Simulation summary

With GGA-PBEsol, we obtain for Ga2Mo2Hf (101) in P4/mbm, tetragonal (film 10.6 angstroms in thickness) an E_surf of 2.50 J/m2.
With GGA-PBEsol, we obtain for Al4NiSc2Ge2 (101) in I4/mmm, tetragonal (film 7.8 angstroms in thickness) a work function φ of 4.19 eV.
Calculations on a neutral sulfur-site vacancy (site 3 of 4) in TaZrHf2S8 in P2/m, monoclinic (24-atom cell, chemical potentials of the pure elements) with rVV10 yield a formation enthalpy of 4.17 eV.
With HSE, we obtain for Al3ZnSr2 (010) in Cm, monoclinic (film 4.7 angstroms in thickness) a calculated energy gap of 0.00 eV.
Calculations on Ga3In2PAs4 (010) in Imm2, orthorhombic (film 10.2 angstroms in thickness) with HSE yield a calculated minimum direct band gap of 1.545 eV.
With HISS, we obtain for Y substituting for Sr (9-fold site) in Sr2CuFeO3S in P4/nmm (12.5% Y) a total spin moment per cell of 19 Bohr magnetons and a maximum site-projected spin moment of 4.127 Bohr magnetons.
With GGA-PBEsol, we obtain for the (010) surface of WPt5 in Cmmm (17.6 Å film) a D(E) averaged from about 0.2 eV below to about 0.2 eV above EF of 1.061 states/eV per atom.
With GGA-PBEsol, we obtain for Ag2SrTe2 (10-11) in P-3m1, trigonal (film 3.5 angstroms in thickness) an E_surf of 0.31 J/m2.